Simulation summary

Crystal; Case; Method; Remark; Result
bare Cu(111); "reaction Ru(tmm)(CO)3 → Ru(tmm)(CO)2* + CO* (Ru(tmm)(CO)3 = tricarbonyl(trimethylenemethane)ruthenium) at a full inhibitor layer of butanoic acid (bound by nPrCOOH → C4H7O2* + ½ H2; 6.1 per nm²), less one molecule per cell,, 1.48 nm² cell"; rev-vdW-DF2//r²SCAN+rVV10; "not checked against measurements; the inhibitors move aside, over an unknown barrier"; ΔE, separated reactants → adsorbed products 2.13 eV
a-TiO2 with 4.1 OH nm⁻², bearing O-Ru(C5H5)(CO)2* from O-H* + CpRu(CO)2Et → O-Ru(C5H5)(CO)2* + C2H6; reaction Ru(C5H5)(CO)2* + H2 → RuH(CO)2* + CpH, at a gas pressure of 10 Pa, in a 1.46 nm² simulation cell; transition-state theory on optB88-vdW//r²SCAN+rVV10; "not checked against measurements; one patch of a glass that a learned potential made; with estimated vibrations"; log10 of the forward rate constant from the adsorbed state (s⁻¹) at 250 °C -9.5
amorphous HfO2 surface bearing 6.7 OH groups per nm²; "HfCl4 adsorbed on a full inhibitor layer of isopropanol (bound by iPrOH + OH* → C3H7O* + H2O; 5.0 per nm²), supercell area of 1.19 nm²"; HSE06-D3(BJ)//r²SCAN+rVV10; "not checked against measurements; one patch of a glass that a learned potential made"; adsorption energy for molecular (undissociated) adsorption, negative if favourable -0.58 eV
bare TiN(100) slab; "reaction C4H10O3P* + H2 → BuPO3H2 + H* at a full inhibitor layer of butylphosphonic acid (bound by BuPO3H2 → PC4H10O3* + ½ H2; 5.6 per nm²), supercell area of 1.78 nm²"; RPBE//r²SCAN+rVV10; "r2SCAN+rVV10 missed its lab check on layers' densities and losses; a higher saddle may lie on the way"; "energy of the transition state with respect to the separated reactants 2.85 eV; maximum barrier from a local minimum on the reaction path 1.25 eV"
Ge(100)-(2×1), with one H on each dimer atom; reaction Ge-H* + MoOCl4 → Ge-Cl* + MoHOCl3, 1.28 nm² cell, gas at 10 Pa; transition-state theory on r²SCAN+rVV10; "this method missed its lab check on sticking probabilities; an electron probably moves on adsorption"; "log10(net TOF / s⁻¹) at 150 °C, without competing reactions 0.1; log10(net TOF / s⁻¹) at 250 °C, without competing reactions 0.0; log10(net TOF / s⁻¹) at 350 °C, without competing reactions 0.0; log10(net TOF / s⁻¹) at 450 °C, without competing reactions 0.0"
clean W(110); "reaction Hf(MeCp)2Me(OMe) → Hf(MeCp)2(OMe)* + Me* (Hf(MeCp)2Me(OMe) = methoxo(methyl)bis(methylcyclopentadienyl)hafnium) at a full inhibitor layer of butanethiol (bound by BuSH → C4H9S* + ½ H2; 6.1 per nm²), less one molecule per cell,, at a gas pressure of 10 Pa, in a 1.48 nm² simulation cell"; transition-state theory on rev-vdW-DF2//r²SCAN+rVV10; "not checked against measurements; from a constrained structure, not a true saddle; the final products' energy is unknown; the reference layer relaxed to a lower form; with estimated vibrations"; "log10(net TOF / s⁻¹) at 150 °C, without competing reactions -68.2; log10(net TOF / s⁻¹) at 250 °C, without competing reactions -56.2; log10(net TOF / s⁻¹) at 350 °C, without competing reactions -48.0"
amorphous SiO2 surface bearing 4.1 OH groups per nm²; "reaction O-H* + AlH3(NMe3) → O-AlH2(NMe3)* + H2 (AlH3(NMe3) = trihydrido(trimethylamine)aluminium) at a full inhibitor layer of (dimethylamino)trimethylsilane (bound by SiMe3(NMe2) + H* → SiC3H9* + C2H7N; 2.8 per nm²), less one molecule per cell,, at a gas pressure of 10 Pa, in a 1.45 nm² simulation cell"; transition-state theory on optB88-vdW//r²SCAN+rVV10; "not checked against measurements; one patch of a glass that a learned potential made; the slab has a lower form; with estimated vibrations"; "log10(net TOF / s⁻¹) at 150 °C, without competing reactions -2.0; log10(net TOF / s⁻¹) at 250 °C, without competing reactions -1.8; log10(net TOF / s⁻¹) at 350 °C, without competing reactions -1.7"
hydroxylated monoclinic ZrO2(-111), with 4.5 bridging OH per nm², carrying the product of O-H* + Ru(PhEt)(Et-chd) → O-Ru(PhEt)(Et-chd·H)*; reaction Ru(PhEt)(Et-chd·H)* + H2 → RuH(PhEt)* + Et-chd·H2, 1.33 nm² cell; r²SCAN+rVV10; -; interatomic distance across the newly formed Ru–H bond in the relaxed product 1.56 Å
pristine Si–Co–Si trilayer-terminated CoSi2(111); "reaction MoCl5 → MoCl4* + Cl* at a full inhibitor layer of (dimethylamino)trimethylsilane (bound by SiMe3(NMe2) → SiC5H14N* + H*; 2.7 per nm²), at a gas pressure of 10 Pa, in a 1.10 nm² simulation cell"; transition-state theory on r²SCAN+rVV10; "not checked against measurements; from a constrained structure, not a true saddle; includes a rearrangement of the surface; other bonds change too; the inhibitors move aside, over an unknown barrier; the top may be a constrained point on the way into the layer; with estimated vibrations"; log10 of the reverse rate constant in s⁻¹ at 400 °C 3.6
amorphous Ta2O5 surface bearing 4.7 OH groups per nm²; reaction Ru(cymene)(chd) → Ru(cymene)* + chd (Ru(cymene)(chd) = (1,3-cyclohexadiene)(p-cymene)ruthenium), supercell area of 1.27 nm²; rev-vdW-DF2//r²SCAN+rVV10; "r2SCAN+rVV10 missed its lab check on barriers; a lower path may exist; one patch of a glass that a learned potential made; the slab has a lower form"; "Ea from the adsorbed state 2.39 eV; energy of the transition state with respect to the separated reactants 1.19 eV"
amorphous Si2N2O (1.7 NH2/nm², 3.4 OH/nm², 3.4 NH/nm²); "reaction O-H* + Ru(EtCp)2 → O-Ru(EtCp)* + EtCpH (Ru(EtCp)2 = bis(ethylcyclopentadienyl)ruthenium) at a full inhibitor layer of (dimethylamino)trimethylsilane (bound by SiMe3(NMe2) + H* → SiC3H9* + C2H7N; 2.5 per nm²), less one molecule per cell,, at a gas pressure of 10 Pa, in a 1.18 nm² simulation cell"; transition-state theory on rev-vdW-DF2//r²SCAN+rVV10; "not checked against measurements; its edge-sharing tetrahedra may be unusually reactive; one patch of a glass that a learned potential made; the slab has a lower form; with estimated vibrations"; "log10(net TOF / s⁻¹) at 150 °C, without competing reactions -25.8; log10(net TOF / s⁻¹) at 250 °C, without competing reactions -21.2; log10(net TOF / s⁻¹) at 350 °C, without competing reactions -18.0"
bare TiC(100) slab; reaction MoOCl4 → MoCl4* + O*, at a gas pressure of 10 Pa, in a 1.21 nm² simulation cell; transition-state theory on r²SCAN+rVV10; "this method missed its lab check on sticking probabilities; with estimated vibrations"; "log10(net TOF / s⁻¹) at 150 °C, without competing reactions -8.1; log10(net TOF / s⁻¹) at 250 °C, without competing reactions -4.1; log10(net TOF / s⁻¹) at 350 °C, without competing reactions -1.4; log10(net TOF / s⁻¹) at 450 °C, without competing reactions 0.6"
clean Mo(110); "reaction [C4H9S]* + InCp → C5H5* + [C4H9S]In (InCp = (cyclopentadienyl)indium) at a full inhibitor layer of butanethiol (bound by BuSH → C4H9S* + ½ H2; 5.9 per nm²), less one molecule per cell,, supercell area of 1.54 nm²"; optB88-vdW//r²SCAN+rVV10; "not checked against measurements; from a constrained structure, not a true saddle"; "energy of the transition state with respect to the separated reactants 0.26 eV; Ea from the adsorbed state 0.73 eV"
clean Ru(0001); "reaction Ru(acac)2(CO)2 → Ru(acac)2(CO)* + CO* (Ru(acac)2(CO)2 = bis(acetylacetonato)dicarbonylruthenium) at a full inhibitor layer of bis(dimethylamino)dimethylsilane (bound by SiMe2(NMe2)2 → SiC6H17N2* + ½ H2; 1.9 per nm²), less one molecule per cell,, at a gas pressure of 10 Pa, in a 1.57 nm² simulation cell"; transition-state theory on optB88-vdW//r²SCAN+rVV10; "not checked against measurements; the product can fall back, so it assumes a further step that takes 1 s; with estimated vibrations"; "log10(net TOF / s⁻¹) at 150 °C, without competing reactions 4.1; log10(net TOF / s⁻¹) at 250 °C, without competing reactions 3.8; log10(net TOF / s⁻¹) at 350 °C, without competing reactions 3.5"
a-MoO3 with 4.1 OH/nm² (Mo native oxide model); "MoO2Cl2 adsorbed on a full inhibitor layer of bis(dimethylamino)dimethylsilane (bound by SiMe2(NMe2)2 + H* → SiC4H12N* + C2H7N; 2.0 per nm²), less one molecule per cell,, supercell area of 1.46 nm²"; optB88-vdW//r²SCAN+rVV10; "not checked against measurements; one patch of a glass that a learned potential made"; adsorption energy for molecular (undissociated) adsorption, negative if favourable -0.84 eV
a-Al2O3 with 7.2 F/nm²; reaction MoCl5 → MoCl4* + Cl*, supercell area of 1.11 nm²; HSE06-D3(BJ)//r²SCAN+rVV10; "r2SCAN+rVV10 missed its lab check on barriers; one patch of a glass that a learned potential made; the saddle may be that of another motion; the slab has a lower form"; energy of the transition state with respect to the separated reactants -0.48 eV
Cl-passivated Si(100)-2×1 with each dimer atom bonded to one Cl; reaction MoCl5 → MoCl4(Cl)* + Cl* (in which the surface's Si-Cl bond parts, with what it took from the surface in brackets), at a gas pressure of 10 Pa, in a 1.18 nm² simulation cell; transition-state theory on r²SCAN+rVV10; this method missed its lab check on sticking probabilities; "activation energy for reaction out of the adsorbed state from the Arrhenius equation at 250 °C 0.80 eV; log10 of the attempt frequency for reaction from the adsorbed state in s⁻¹ at 250 °C 11.1; log10 of the forward rate constant from the adsorbed state (s⁻¹) at 250 °C 3.4; log10 of the reverse rate constant in s⁻¹ at 250 °C 4.0; log10 of forward reaction events per site per second at 250 °C, disregarding the reverse reaction -6.2"
clean distorted cubic-phase TaN(100); "reaction [C5H4N]* + HfCl4 → Cl* + [C5H4N]HfCl3* at a full inhibitor layer of pyridine (bound by pyridine → C5H4N* + ½ H2; 5.2 per nm²), supercell area of 1.54 nm²"; optB88-vdW//r²SCAN+rVV10; "not checked against measurements; from a constrained structure, not a true saddle; the ideal slab's distortion is peculiar to this cell; the reference layer relaxed to a lower form"; energy of the transition state with respect to the separated reactants 3.67 eV
hydroxylated wurtzite ZnO(0001) (5.6 bridging OH/nm²); "reaction [C6H6N]* + MoO2Cl2 → Cl* + [C6H6N]MoO2Cl at a full inhibitor layer of aniline (bound by aniline + OH* → C6H6N* + H2O; 4.9 per nm²), less one molecule per cell,, supercell area of 1.44 nm²"; optB88-vdW//r²SCAN+rVV10; "not checked against measurements; the polar slab has an unscreened field"; "ΔE, separated reactants → adsorbed products -0.52 eV; overall reaction energy, separated reactants to separated products 0.20 eV"
hydroxylated hexagonal La2O3(0001), with 10.0 OH per nm²; "reaction Ru(tmm)(CO)3 → Ru(tmm)(CO)2* + CO (Ru(tmm)(CO)3 = tricarbonyl(trimethylenemethane)ruthenium) at a full inhibitor layer of aniline (bound by aniline + OH* → C6H6N* + H2O; 3.3 per nm²), less one molecule per cell,, 1.20 nm² cell, gas at 10 Pa"; transition-state theory on rev-vdW-DF2//r²SCAN+rVV10; "not checked against measurements; the slab has a lower form; the surface has many forms, and lower ones may exist; with estimated vibrations"; log10 of the forward rate constant from the adsorbed state (s⁻¹) at 250 °C -6.4
bare Mo(110) versus β-Si3N4(0001) with 6.0 Si-H and 6.0 NH per nm²; initial uptake of MoF6 with no inhibitor, precursor partial pressure 10 Pa; transition-state theory on r²SCAN+rVV10 (no better than guessing on published processes); "this method missed its lab check on sticking probabilities; first steps on ideal surfaces, not a film's selectivity; this approach missed its lab check on selectivity; uptake on H-terminated Si3N4 is rough; uptake on Mo(110) may be too high"; log10 relative uptake rate of Mo(110) with respect to the H-terminated surface of Si3N4 at 250 °C 0.0
OH/H-terminated Si0.5Ge0.5(100) (Si-OH and Ge-H on every dimer, alternating from side to side along the row); reaction O-H* + Ru(tmm)(CO)3 → O-Ru(CO)3(tmm·H)* (Ru(tmm)(CO)3 = tricarbonyl(trimethylenemethane)ruthenium), at a gas pressure of 10 Pa, in a 1.22 nm² simulation cell; transition-state theory on r²SCAN+rVV10; "this method missed its lab check on sticking probabilities; a lower path may exist; one random arrangement of the alloy; the product can fall back, so it assumes a further step that takes 1 s; the saddle covers only part of the step; the saddle may be that of another motion"; "log10(net TOF / s⁻¹) at 150 °C, without competing reactions -7.1; log10(net TOF / s⁻¹) at 250 °C, without competing reactions -8.3; log10(net TOF / s⁻¹) at 350 °C, without competing reactions -9.3; log10(net TOF / s⁻¹) at 450 °C, without competing reactions -10.0"